Q: What does r2SCAN give for Tl2MgNp3O12 (space group C2/m, monoclinic)?
A: The electron effective mass m_n* (density of states) is 22 mₑ, the 300 K effective density of conduction-band states N_C is 2.6e+21 cm^-3, the ΔE to next CB (same spin) is 0.00 eV, the separation between the spin-up and spin-down conduction band minima is 0.01 eV, the DOS effective mass m*_DOS (holes) is 20 mₑ and the effective DOS N_v (T = 300 K) is 2.2e+21 cm^-3.

Q: What does r2SCAN+SOC give for disilver sulfate (space group Fd-3m, cubic)?
A: The valence-band spin-orbit splitting Δ_SO is 0.084 eV, the magnitude of the valence-band spin splitting is 0.00 meV, the k-linear spin-splitting coefficient of the valence band is 0.00 eV Å, the SOC-induced conduction-band spin splitting is 0.00 meV and the conduction-band spin-splitting coefficient α is 0.00 eV Å.

Q: What does HSE06 give for Li3Ni(AsO4)(CO3) (space group P21/m)?
A: The computed bandgap is 5.49 eV.

Task: estimate the r2SCAN result for HfIrGe (space group P-62m, hexagonal).
Answer: formation energy per atom -0.88 eV atom⁻¹

Task: estimate the r2SCAN result for Zr3PdCu2Al3 (space group P-62m, hexagonal).
Answer: Fermi-level DOS projected onto Zr 4d orbitals (per eV per Zr atom) 0.83, Fermi-level DOS projected onto Pd 4d orbitals (per eV per Pd atom) 0.10, Fermi-level DOS projected onto Cu 3d orbitals (per eV per Cu atom) 0.16 and Fermi-level DOS projected onto Al 3p orbitals (per eV per Al atom) 0.19

Q: What does r2SCAN give for Sr3Au2Zn4 (space group C2/m, monoclinic)?
A: The formation energy per atom is -0.49 eV atom⁻¹.

Q: What does r2SCAN give for RhGeTe (space group Pbca, orthorhombic)?
A: The ΔE_hull is 0.0 meV atom⁻¹, the atomisation energy per atom is 4.38 eV atom⁻¹, the mass density is 8.45 g/cm3 and the formation energy with SOC is -0.512 eV atom⁻¹.

Task: estimate the r2SCAN result for Cu4HfSe4 (space group I-42m, tetragonal).
Answer: per-atom electron population of the occupied Cu(3d) states 9.8, band center ε_3d − E_VBM of occupied Cu states -2.00 eV, per-atom electron population of the occupied Hf(5d) states 3.2, per-atom electron population of the occupied Se(4p) states 4.7 and band center ε_4p − E_VBM of occupied Se states -3.61 eV

Q: What does r2SCAN give for Y2Mg3Au4 (space group P-3m1)?
A: The Fermi-level DOS projected onto Y 4d orbitals (per eV per Y atom) is 1.09 and the Fermi-level DOS projected onto Au 5d orbitals (per eV per Au atom) is 0.063.

Q: What does r2SCAN+rVV10 give for Rb3KAg2Sb2 (space group Pm, monoclinic)?
A: The electron m* (∥ b) is 0.23 mₑ, the m_e* (6° from [10−1]) is 0.66 mₑ and the m_e* (4° from [101]) is 0.91 mₑ.

Task: estimate the r2SCAN+rVV10 result for BiGe4Te5 (space group Immm).
Answer: maximum ρλ over the transport axes 25.3 ×10⁻¹⁶ Ω m²

Task: estimate the r2SCAN result for LaPd2Zn3 (space group P6/mmm).
Answer: maximum ρλ over the transport axes 15.3 ×10⁻¹⁶ Ω m²

Q: What does r2SCAN+U give for NiTiTeO6 (space group P-31c)?
A: The energy separation to the next valence band of the same spin is 0.09 eV.

Task: estimate the r2SCAN result for Co4AuSe8 (space group F-43m).
Answer: magnetic moment 0.00 μ_B/atom

Task: estimate the r2SCAN result for Na6MgH8 (space group Fm-3m, cubic).
Answer: cell volume per atom 13.8 Å^3/atom

Q: What does r2SCAN give for Mo3Rh3Pt2 (space group Pmmm, orthorhombic)?
A: The maximum ρλ over the transport axes is 12.1 ×10⁻¹⁶ Ω m².